monoclinic AgCrS₄Ti in P2/m by r2SCAN => lattice constant a 5.982 Å, lattice constant b 3.485 Å, lattice constant c 12.71 Å
tetragonal IrNbSr in P4/nmm, (100) face, 6.8 Å film by r2SCAN+D3(BJ) => density of states within about 0.2 eV of the Fermi level 1.323 states/eV per atom
rhombohedral Cd₄SeTe₄Zn in R3m, (112̄0) face, 8.9 Å film by r2SCAN => electron affinity 3.81 eV
tetragonal AlSiTa₄ in I422, (100) face, 9.3 Å film by HSE12s => work function 3.67 eV
monoclinic Br₄K₂Sn in C2/m by LDA => calculated smallest direct gap 2.456 eV
tetragonal Mn₂PuSi₂ in I4/mmm, (100) face, 3.8 Å film by PBEsol (remark: doubtful) => surface energy 2.00 J/m2
hexagonal AgCo₃ in P6̄m2, Zn on the Ag site (Zn_Ag), 1 in 9 by r2SCAN+rVV10 (remark: doubtful: the cells may differ in a second way, such as a distortion that only some of them made, so their differences needn't come from the stated change) => density of states within about 0.4 eV of the Fermi level 0.753 states/eV per atom, net spin moment of the cell 50.18 μB, largest spin moment on one atom 2.050 μB
triclinic Cl₃Rb in P1̄, Se on the Cl site (Se_Cl) (site 2 of 3), 1 in 18 by HSE06 => calculated widest gap near the Fermi level 1.753 eV, calculated gap between filled and empty levels 1.753 eV, net spin moment of the cell 1 μB, largest spin moment on one atom 0.485 μB
tetragonal ordered Cd₀.₂₅Hg₀.₇₅Se in I4̄2m by PET-OMat-S (machine-learned potential) => bulk modulus 41 GPa
Sc6PtSn2 in P31m, neutral Sc vacancy (14-fold site), 27-atom cell by r2SCAN+SOC => density of states within about 0.4 eV of the Fermi level 1.061 states/eV per atom
half-Heusler CoGeNb, W on the Nb site (W_Nb), 1 in 8 by WC (remark: doubtful) => net spin moment of the cell 0.000 μB, largest spin moment on one atom 0.000 μB
MoNiSi in Pnma, (100) surface, 8.9 Å film by r2SCAN+SOC => surface energy 3.02 J/m2